Computed values

Y2Sc2AlInN6 [Cm] by LDA (remark: doubtful: it includes the strain energy of another functional's geometry) => ΔH_mix relative to Y2Sc3InN6 (C2/m) and Y2Al3InN6 (C2/m) 39.57 meV atom⁻¹